Relaxed structures from a DFT study of interstitial H in amorphous InGaZnO4 of low density (5.24 g/cm³)

They can include metastable forms and reference structures, such as a clean host or a free molecule. Learned potentials proposed many of the starting structures, and made any amorphous part.

A periodic cell (Ga24HIn24O96Zn24, charge -1), relaxed in HSE06:
169
Lattice="13.4297 0 0 0 13.4297 0 0 0 13.4297" pbc="T T T"
In 11.533 0.272 0.078
O 4.215 2.103 0.115
Zn 4.301 5.937 0.071
O 8.901 9.762 0.209
O 5.449 10.08 0.243
O 7.034 1.784 0.365
O 11.374 7.911 0.755
O 12.467 2.329 0.863
O 9.967 1.555 0.965
Ga 9.63 11.243 1.123
O 1.952 0.082 1.273
O 1.878 2.914 1.418
O 8.545 6.449 1.364
In 9.516 8.197 1.534
O 3.478 5.257 1.645
O 7.99 3.869 1.719
Ga 4.81 10.897 1.68
O 5.07 12.801 1.658
In 13.214 8.094 1.773
O 12.505 13.112 1.781
Ga 6.737 2.606 2.037
In 0.509 1.295 2.112
Ga 3.524 3.456 2.109
O 8.537 12.272 2.142
O 3.132 10.66 2.24
In 11.114 2.795 2.396
O 10.685 10.446 2.386
Zn 9.254 0.546 2.455
O 1.67 7.699 2.514
Zn 2.891 12.576 2.588
O 5.137 2.937 2.821
Zn 8.845 5.163 2.856
O 6.213 10.697 2.867
Zn 12.389 11.497 2.857
O 10.755 4.672 3.041
O 0.018 9.82 3.021
In 6.64 12.767 3.031
O 7.505 1.26 3.05
In 2.335 5.937 3.291
Zn 2.06 9.458 3.273
O 12.091 7.27 3.414
O 8.78 8.448 3.44
O 0.396 4.91 3.609
O 12.697 2.21 3.699
O 10.133 1.448 3.94
O 1.693 1.533 3.925
O 2.915 3.908 3.895
Ga 12.092 5.521 4.012
Zn 9.685 10.134 3.988
Ga 1.13 3.287 4.276
Ga 6.602 9.774 4.351
O 6.229 8.014 4.508
O 3.009 12.547 4.467
O 8.014 5.519 4.593
O 12.134 12.579 4.566
Ga 11.764 0.932 4.735
Ga 7.959 7.334 4.687
Zn 4.607 3.217 4.842
In 12.678 8.667 4.804
Zn 8.172 1.294 4.933
O 3.392 6.52 4.948
O 2.908 9.329 5.141
O 8.111 10.618 5.119
O 6.676 13.138 5.076
Ga 2.61 0.693 5.287
Zn 4.472 8.099 5.358
O 11.01 9.78 5.409
O 6.697 2.551 5.566
Zn 3.601 11.133 5.559
O 4.209 1.494 5.684
O 5.471 10.486 5.682
O 11.816 5.545 5.84
O 0.323 10.149 5.878
O 0.554 7.494 5.996
O 0.973 3.643 6.058
In 7.549 4.272 6.228
Ga 6.833 11.642 6.241
O 8.664 7.904 6.272
In 12.19 11.442 6.295
Ga 5.817 1.012 6.445
O 11.834 1.368 6.534
Ga 1.611 8.981 6.455
O 4.689 4.358 6.555
Ga 3.547 5.796 6.607
O 8.62 0.701 6.694
O 1.56 0.754 6.782
In 0.256 5.515 6.796
O 9.387 3.684 6.948
In 9.459 9.799 6.894
Zn 10.024 1.913 7.215
O 4.561 7.329 7.245
In 0.171 2.279 7.359
Zn 10.92 4.68 7.417
O 3.058 11.637 7.436
O 10.4 11.618 7.393
O 5.84 12.749 7.392
O 7.141 5.627 7.743
O 2.127 5.752 7.745
O 7.818 10.926 7.789
O 12.627 4.038 8.123
In 8.827 6.907 8.06
O 13.061 11.983 8.068
O 5.729 1.783 8.199
Zn 4.834 3.455 8.224
O 2.099 8.885 8.197
In 8.905 12.794 8.209
Ga 5.923 6.873 8.33
Ga 4.641 11.707 8.297
In 1.501 12.754 8.296
Zn 11.999 0.018 8.537
O 10.043 8.604 8.514
Zn 1.347 7.22 8.868
O 5.245 10.067 8.851
O 10.339 0.804 8.953
O 12.987 6.635 9.013
O 7.313 7.972 9.046
O 0.139 1.122 9.083
O 10.148 5.736 9.111
In 3.744 8.727 9.442
In 7.206 10.004 9.619
Ga 5.877 0.699 9.666
In 11.344 7.639 9.692
O 7.504 13.221 9.714
O 4.578 12.739 9.827
O 4.455 4.051 9.929
H 1.309 4.403 9.994
O 5.074 6.977 9.983
In 12.992 4.742 10.16
Zn 3.481 5.627 10.409
O 1.746 12.613 10.371
O 2.432 7.3 10.467
Zn 10.605 1.719 10.608
O 11.148 3.628 10.755
O 8.737 11.031 10.769
Zn 0.623 0.812 10.916
Zn 6.892 7.178 10.943
Ga 9.903 5.072 11.025
Ga 3.335 12.038 11.061
O 3.569 10.146 11.156
O 5.773 1.539 11.279
O 11.448 8.982 11.337
Ga 8.263 12.794 11.35
O 11.394 6.28 11.405
O 8.393 6.138 11.498
O 6.452 9.074 11.486
O 12.182 1.096 11.735
O 9.215 0.893 11.784
In 4.881 3.349 11.865
Zn 10.215 10.328 11.858
O 1.683 1.791 12.16
O 3.217 4.771 12.221
O 13.331 4.513 12.314
Zn 2.003 7.658 12.322
Ga 4.703 9.195 12.297
O 9.121 3.777 12.438
Zn 12.174 3.028 12.494
Ga 12.009 7.642 12.508
O 7.056 12.326 12.619
O 3.754 12.905 12.595
O 5.877 4.96 12.831
O 3.829 7.733 12.908
Zn 7.208 10.383 12.902
In 1.628 3.743 12.97
In 5.629 0.357 13.128
Ga 8.705 2.109 13.098
O 0.325 7.794 13.111
O 10.486 11.924 13.073
Ga 2.786 0.912 13.32
In 7.839 5.155 13.376
